PBEsol ΔSCF on HSE06 geometries predicts that a Si atom (bonded to 1 H at 1.44 Å and 3 O at 1.58 to 1.63 Å; bonded to the added H; 1.9 Å into the amorphous SiO2 from the interface) at an N vacancy with added 2 H (charge +1; 0.3 Å into the amorphous SiO2 from the interface) in a stack of SiO2 on GaN(1-100) (remark: atoms' shifts narrowly missed their lab check; one small model of the interface; atoms move off their sites; a lower structure may be missing; the frozen core made Si's shifts 12% too large in test molecules) has a Si 2p core-level shift relative to the same atom in the defect-free structure of 0.36 eV, a Si 2p ΔBE, initial-state part (with defect minus without, same atom) of 0.24 eV and a ΔE_B^final(Si 2p), screening term only, vs. the same atom without the defect of 0.12 eV.